Ir2Pt2Be5 [I4/mmm] by r²SCAN+rVV10 => maximum plasma frequency over all directions 6.68 eV, ħω_p,max − ħω_p,min 3.64 eV
tantalum selenide (Ta₂Se) [P4/nmm] by r²SCAN+rVV10 => maximum plasma frequency over all directions 3.07 eV, ħω_p,max − ħω_p,min 0.88 eV
scandium niobium carbide (Sc₆Nb₂C₅) [R3̄m] by r²SCAN+rVV10 => maximum plasma frequency over all directions 3.93 eV, ħω_p,max − ħω_p,min 3.30 eV
TlMo2TcTe3 [P21/m] by r²SCAN+rVV10 => maximum plasma frequency over all directions 3.16 eV, ħω_p,max − ħω_p,min 2.24 eV
neodymium zirconium antimonide (Nd₃ZrSb₅) [P6₃/mcm] by r²SCAN+rVV10 => maximum plasma frequency over all directions 4.92 eV, ħω_p,max − ħω_p,min 2.88 eV
praseodymium platinum arsenide (PrPtAs) [P6₃/mmc] by r²SCAN+rVV10 => maximum plasma frequency over all directions 2.59 eV, ħω_p,max − ħω_p,min 0.49 eV
1T-NiTe2 [P-3m1] by r²SCAN+rVV10 => maximum plasma frequency over all directions 4.99 eV, mean plasma frequency ωp,∥ parallel to the layers 4.99 eV
calcium palladium hydride (Ca₂PdH₅) [Cmmm] by r²SCAN+rVV10 => maximum plasma frequency over all directions 2.37 eV, ħω_p,max − ħω_p,min 1.20 eV
intermetallic Cu₂Al₃ [P3̄m1] by r²SCAN+rVV10 => maximum plasma frequency over all directions 6.42 eV, ħω_p,max − ħω_p,min 0.63 eV